Calculations on Zr5CrN6 in C2/m (on the lattice of Ti5CrN6) with HSE06 yield a calculated band gap of 0.0 eV.